Calculated properties

Compound & Symmetry & Case & Theory & Density of states within about 0.4 eV of the Fermi energy [states/eV per atom] \\
\hline
Sr2Ni4GeSi & P-3m1 & neutral Si-on-Ni antisite (next to 3 Ge and 3 Ni), 32-atom cell & DFT (r2SCAN) & 0.540 \\